First-principles data

At the r2SCAN meta-GGA level, ordered Mg0.25Zn0.75 (P63/mmc) shows a bulk modulus B of 71 GPa.

At the EAM (force field) level, ordered Zr0.5Ti0.5Cu (Cm) (remark: doubtful: it relaxed to a cell whose proportions differ from the given one's by over 8%) shows a bulk modulus B of 110 GPa.

At the MACE-MPA-0 (machine-learned potential) level, Ag3Cu3In2 (Pmm2) shows a bulk modulus B of 84 GPa.

According to PET-OMat-S (machine-learned potential), VMoGe4 (P21/m) has a bulk modulus B of 139 GPa.

According to SevenNet-0 (machine-learned potential), CrFeTe2 (P-3m1) has a bulk modulus B of 32 GPa.

According to PET-OMat-S (machine-learned potential), MgCd2PAs (P3m1) has a bulk modulus B of 54 GPa.

At the PET-MAD-S 1.6 (machine-learned potential) level, ordered Hf0.5Ti0.5N (C2/m) shows a bulk modulus B of 230 GPa.

At the MACE-MPA-0 (machine-learned potential) level, ordered ZnS0.25Se0.25Te0.5 (Pmm2) shows a bulk modulus B of 51 GPa.

At the PET-OMat-S (machine-learned potential) level, TiW2VO8 (Cm) shows a bulk modulus B of 159 GPa.

At the PET-OMat-S (machine-learned potential) level, FeNi5Ga2N2 (I4/mmm) shows a bulk modulus B of 193 GPa.

At the rev-vdW-DF2 level, AlN (P-6m2) shows a bulk modulus B of 104 GPa. Experimentally, AlN (wurtzite, P63mc) has a bulk modulus of 210 GPa (300 K).

At the GGA-PBE level, BaSr2TiSn2O9 (P-3m1) shows a bulk modulus B of 148 GPa.

According to GGA-PBE, In2AlN3 (Cmc21) has a bulk modulus B of 142 GPa.

At the PET-OMat-S (machine-learned potential) level, FeCoN (Pmn21) shows a bulk modulus B of 225 GPa.

According to PET-OMat-S (machine-learned potential), FeCo3B2 (Fmm2) has a bulk modulus B of 251 GPa.

According to PET-OMAD-S (machine-learned potential), TiVSi4 (Amm2) has a bulk modulus B of 145 GPa.